(101) surface of α-cristobalite SiO2 with a single-silanol density of 4.9 nm⁻², etch step (*O)SiF3 + H2O(g) + H2O(g) → *OH + H2O(g) + SiF3(OH)(g) (H2O breaking the last Si-O back bond, with a second H2O as the proton's relay; once the site has reacted with 2 HF), in-plane cell area of 1.63 nm²
functional: r2SCAN+rVV10
remark: this method missed its lab check on barriers; a higher saddle may lie on the way; the saddle covers only a later part of the step; the saddle covers only part of the step
reverse barrier (from the adsorbed products): 0.57 eV